{"formula": "Sc3ZrAl4", "sg": "Pmma", "xc": "DFT-r2SCAN", "NN Sc–Al separation [angstrom]": 2.92, "NN Zr–Al separation [angstrom]": 2.99}
{"formula": "Er3CoSi3", "sg": "C2/m", "xc": "DFT-r2SCAN", "NN Co–Si separation [angstrom]": 2.34, "shortest Si–Si bond length [angstrom]": 2.49, "NN Er–Si separation [angstrom]": 2.84}